According to HSE06-D3(BJ)//r²SCAN+rVV10, the reaction O-H* + O-GaEt2* → (O)2GaEt* + C2H6 (later ligand exchange; following O-H* + GaEt3 → O-GaEt2* + C2H6; the grafted Ga is bonded to one O and one OH of the surface) on hydroxylated rutile SnO₂ (110) surface with terminal and bridging OH densities of 4.7 and 4.7 nm⁻² respectively (1.29 nm² cell) (remark: not checked against measurements; other bonds change too; sensitive to the slab's thickness) has a ΔE_rxn (separated products) of 0.73 eV, a ΔE_rxn (adsorbed products, before desorption) of 0.59 eV and a desorption energy E_des (gaseous product) of 0.14 eV.